Simulation summary

## orthorhombic Ca₂Cu₂Si₃ (Cmcm)
r2SCAN results
theoretical band gap: 0.00 eV

## hexagonal Ca₅Pt₃ (P6₃/mcm)
r2SCAN results
permittivity at 633 nm (ε1): -8.1
permittivity at 633 nm (ε2): 14